DFT results

Al$_{9}$CuNiPt$_{4}$ in Cm, neutral V$_{\mathrm{Al}}$ (site 1 of 9), 45-site supercell | DFT-HSE06 | DOS within ~0.4 eV of E$_{F}$: 0.359 states/eV per atom
NiSr$_{2}$Si$_{3}$ in Pmm2 | MS1 | DOS within ~0.4 eV of E$_{F}$: 0.373 states/eV per atom
TaIr in Pmma, Pt substituting for Ir (site 2 of 2), 1 in 12 | DFT-PBEsol | DOS within ~0.4 eV of E$_{F}$: 0.736 states/eV per atom
AgLaMg in P$\bar{6}$2m | PET-OMat-S (machine-learned potential) | E$_{f}$: -0.28 eV atom⁻¹
Al2BiSbO8 in Cmmm, Sb_Al[0], 24-atom supercell, referenced to the pure elements | PBEsol+D3(BJ) (remark: doubtful: it includes the strain energy of another functional's geometry) | formation enthalpy: 4.68 eV
Au$_{2}$RhY in I4/mmm | DFT (LDA) | bulk modulus: 166 GPa
WAlLaO$_{6}$ in P312, Ce$_{\mathrm{La}}$, 1 in every 6 substituted | B3LYP | calculated width of the largest electronic gap close to E$_{F}$: 3.110 eV | calculated E$_{LUMO}$ − E$_{HOMO}$: 1.785 eV | net spin magnetic moment per cell: 1 μB | highest spin magnetic moment among all atomic sites: 0.942 μB
GaIn$_{3}$Sc$_{2}$N$_{6}$ in P3m1, neutral Ga$_{\mathrm{In}}$ (site 1 of 3), pure-element reservoirs, 36-atom supercell | DFT-HSE06 | formation enthalpy: -0.36 eV
Sn$_{2}$HfS$_{3}$Se$_{3}$, neutral Sn$_{\mathrm{S}}$ (next to 3 Sn) in a sheet, 27-site supercell | rVV10 (remark: doubtful) | electron affinity χ: 5.37 eV
ReRa$_{2}$AgS$_{4}$O$_{2}$ in I4/mmm | DFT-PBEsol (remark: doubtful: the cell and its end members may not have kept one structure) | mixing energy relative to AgRa$_{2}$ReO$_{6}$ and AgRa$_{2}$ReS$_{6}$ in the Fm$\bar{3}$m structure: -7.903 meV atom⁻¹
ZnMgSrF$_{6}$ in P312 | LDA+U | calculated energy band gap: 5.96 eV
Au3Ag2In in Pmmn, neutral Ag vacancy, 24-atom cell, from the pure elements | PET-OMat-S (machine-learned potential) | formation enthalpy: 0.44 eV
AcSCl in F$\bar{4}$3m, (110)-oriented surface, 22.1 Å thick layer | DFT-r2SCAN | electron affinity χ: 1.60 eV
NiAl in I41/amd, neutral Al vacancy, 36-atom cell | DFT-r2SCAN | average displacement of first-nearest-neighbor atoms away from the defect site: -0.042 Å | maximum displacement of a host atom from its unrelaxed position: 0.248 Å
MoCr in Cmmm, (010) surface, 10.7 Å film | DFT-PBEsol | E$_{vac}$ − E$_{F}$: 4.66 eV
VWMoSe$_{6}$ in Cm | vdW-DF-C09 | DOS within ~0.4 eV of E$_{F}$: 0.332 states/eV per atom | spin polarization near the Fermi level: -10.64 % | highest spin magnetic moment among all atomic sites: 0.556 μB
Fe$_{2}$Cs$_{2}$TeI$_{7}$ in P1, well-separated dopants | DFT-PBEsol (remark: not the ground state) | lattice parameter a: 7.281 Å | b lattice parameter: 8.234 Å | c lattice constant: 17.58 Å | minimum Te–Te separation: 5.510 Å
V3Co13 in Amm2 | BEEF-vdW (remark: doubtful) | DOS within ~0.4 eV of E$_{F}$: 1.237 states/eV per atom | spin polarization near the Fermi level: -32.21 % | highest spin magnetic moment among all atomic sites: 1.414 μB
Ti3TaSn2 in P-3m1, neutral Sn-on-Ta antisite, 54-atom cell, from the pure elements | optB88-vdW (remark: doubtful: it includes the strain energy of another functional's geometry) | formation enthalpy: 1.08 eV
BaCu2S2 in Pnma, (001) surface, 20.4 Å film | r2SCAN+D4 | valence band maximum below the vacuum level: 2.82 eV
Na$_{6}$AsBi in P$\bar{6}$m2 | DFT-PBEsol | second-order elastic constant C$_{44}$: 8.14 GPa | Poisson's ratio (Voigt–Reuss–Hill average): 0.264 | longitudinal wave velocity of the polycrystalline aggregate: 3.356 km/s | shear sound speed (polycrystalline): 1.899 km/s | elastic Debye temperature θ$_{D}$: 207.9 K
Mo2RhNi in I4/mmm, (100) surface, 3.7 Å film | DFT-PBEsol | DOS within ~0.2 eV of E$_{F}$: 1.138 states/eV per atom
MoNbZr in Imma | AM05 | DOS within ~0.4 eV of E$_{F}$: 1.054 states/eV per atom
Ag$_{3}$Cs$_{3}$AsP in R3m | DFT-r2SCAN | E$_{f}$: -0.43 eV atom⁻¹